TaPb2ScO6 (C2/m) was studied in r2SCAN, where its direction-averaged hole mass m_h (harmonic mean) equals 0.741 m_e.
CsCl-type RbBr (Pm-3m) was studied in PBE, where its direction-averaged hole mass m_h (harmonic mean) equals 1.295 m_e.